Calculated properties

α-cristobalite SiO2(101) with 4.9 single silanols per nm², band of the O-H stretch of OH bonded to Si (one mode per cell) at the reacting site after the step O-HfCl3* + glycol → O-HfCl2(OCH2CH2OH)* + HCl (earlier: HfCl4 binds at O-H and loses Cl as HCl), 1.6 nm² cell
functional: rev-vdW-DF2
remark: not checked against measurements; the product may have lower forms
infrared intensity I$_{⊥}$ (per cell, field perpendicular to the surface plane): 5.8 km/mol